r2SCAN+rVV10 gives the etch step (*N)SiF3 + HF(g) + NH3(g) → *NH + NH3(g) + SiF4(g) (HF breaking the last Si-N back bond, with NH3 as the proton's relay; once the site has reacted with 2 HF) on β-Si3N4(0001) slab covered with 6.0 F/nm² and 6.0 NH/nm² (1.50 nm² surface cell) a length of the new N-H bond in the product of 1.01 Å. r2SCAN meta-GGA predicts that the tungsten interstitial in ordered Sc0.125Al0.875N in Cm (alloy with an ordered atomic arrangement) (remark: the spin is unsure; a lower state may be missing) has a unpaired electrons (charge -1) of 1 and a unpaired electrons (charge -2) of 2.